Calculated properties

crystal  system  functional  remark  energy of segregation from the same kind of site in bulk Al3Sc to the most stable site (negative if bound) [eV]
L12 Al3Sc Σ5 (210)[001] symmetric tilt boundary with Si replacing Sc  number of solute atoms per unit GB area = 0.89 nm⁻²  r2SCAN meta-GGA  not checked against measurements  -1.31